DFT results

MACE-MPA-0 (machine-learned potential) gives CaTi2Ir2 (I4/mmm) a shear modulus (Hill average) of 35.08 GPa, a Young's modulus (Hill average) of 95.60 GPa, an elastic constant C11 of 154.4 GPa, an elastic constant C12 of 90.43 GPa, an elastic constant C13 of 98.65 GPa and an elastic constant C33 of 160.1 GPa.